solid Pb(C9H16NS2)2 (C9H16NS2 has SMILES CCN(C(=S)[S-])C1CCCCC1), molecular crystal, space group P-1, 2 formula units per primitive cell by rev-vdW-DF2 → mean bond length ⟨d(Pb–S)⟩ 2.827 Å, shortest intermolecular S···H distance 2.73 Å, shortest intermolecular d(H···H) 2.09 Å, shortest intermolecular d(S···S) 3.67 Å, shortest intermolecular Pb···S distance 3.43 Å